1. rhombohedral ordered Na0.5Li0.5Ta0.5Nb0.5O3 (No. 146): LDA (remark: doubtful: it includes the strain energy of another functional's geometry) energy relative to the composition-weighted average of NaLiTa2O6 and NaLiNb2O6 in their R3 forms 0.920 meV atom⁻¹